SnPb₂S₂Te in P3m1, trigonal, neutral Sᵢ, relative to the pure elements, supercell of 36 atoms | HSE06 hybrid DFT (remark: doubtful: the cell's symmetry or starting geometry may have kept it from a lower structure) | E_f 0.55 eV
K2AgAuS2 in C2/m, (010) surface, 9.5 Å film | HSE03 | VBM depth below vacuum 4.90 eV
PdPt₂B in Cmcm, orthorhombic | PET-MAD-S 1.6 (machine-learned potential) | formation energy -0.27 eV per atom
(112̄0) MnNaRb₂H₆ surface in P3̄m1, trigonal, d_slab = 8.9 Å | HSE06 hybrid DFT (remark: doubtful: two programs disagree under PBEsol) | largest on-site spin moment 1.774 μB
(101) RhNb₂ surface in I4/mcm, tetragonal, d_slab = 10.0 Å | HSE06 hybrid DFT | theoretical band gap Eg 0.00 eV
B2 nickel monoaluminide, Ir_Ni, 1 of 16 replaced | DFT (PBEsol) | substitutional energy -0.38 eV
HfSnSe2Te2 in C2/m, (100) surface, 12.5 Å film | TM | DOS near EF (about ±0.2 eV) 0.337 states/eV per atom
Ga₂ZnV, (100)-oriented film, ~9 Å thick, outermost V replaced by Nb | vdW-DF-C09 | work function Φ 4.18 eV
ordered Cd₀.₂₅Zn₀.₇₅S₀.₅Se₀.₅ in R3m, rhombohedral, neutral V_Zn (next to 4 S), relative to the pure elements, supercell of 32 atoms | r²SCAN+D4 | E_f 4.39 eV
SrCaGe2N2 in P21/m | N12 | atomic volume 16.7 Å^3/atom
Cd₅ZnSe₃Te₃ in Pm, monoclinic | M06-SX | theoretical band gap Eg 1.14 eV
W₂Ta₃N₅ in Amm2, orthorhombic, neutral V_W (site 2 of 2), 50-atom host supercell | r2SCAN meta-GGA | DOS near EF (about ±0.4 eV) 0.229 states/eV per atom